Calculated properties

Task: estimate the rev-vdW-DF2 result for the reaction Ti(CH3CH(CH3)O)2(NH3)* → Ti(CH3CH(CH3)O)2(NH2)* + H* on N/Ti-terminated TiN(100) (remark: this method missed its lab check; the barrier may be too low, as DFT didn't follow the whole path).
Answer: activation energy from the adsorbed reactant 0.45 eV

Task: estimate the r2SCAN+rVV10 result for the reaction Si-Si + H2O → Si-OH + H-Si of one molecule with one Si-Si bond in non-crystalline SiC hydrogenated to 42 at.% H (cell formula Si40C44H60) (at one 2.31 Å bond picked as typical, with the attacked Si bonded to 1 H, 2 C and 1 Si, and the leaving Si to 2 C and 2 Si at angles of 103°, 113° and 114° to the bond, at the transition state) (remark: the glass is a bond-switching model; other bonds change too).
Answer: Bader charge on Si at the site of attack 2.70 e, net Bader charge on the departing Si 1.63 e, Bader charge of the molecule-derived O -1.25 e and net atomic charge of the transferred H from Bader analysis -0.38 e

Q: What does B3LYP-D4/C-PCM give for the first transition state in the aqueous cleavage of the Si-Si bond of SiH(SiH3)2-SiH3 (a cluster model of silicon) by HO2⁻ (keeping its O-O bond) (3 further explicit waters, etchant at 1 mol/L, associative path; at this point: Si-O forms)?
A: The Si–Si distance to the leaving group is 2.340 Å, the imag. freq. (abs. value) is 69 1/cm, the length of the forming Si–O bond is 2.247 Å and the ∠(incoming group···central atom–leaving group) is 85 °.

Q: What does r2SCAN on r2SCAN+rVV10 geometries give for a pair of scandium atoms replacing aluminum at the 180-degree domain wall on (21-30) in wurtzite AlN (IDB* with kinks 2.5 u.c. apart, migration step = shift of the existing kinks, q = 0, r1 = (0.333, 0.667, 0), r2 = (-0.333, 0.333, -0.5) (fractional, nonpolar parent cell), A_wall = 82 Å² per defect) (remark: not checked against measurements)?
A: The defect–domain-wall binding energy (positive = attractive) is 0.118 eV and the magnitude of the defect energy difference between the two domains is 0.000 eV.